Mg2CdZnSe2S2 [C2]
functional: DFT-r2SCAN
volume per atom: 24.1 Å^3/atom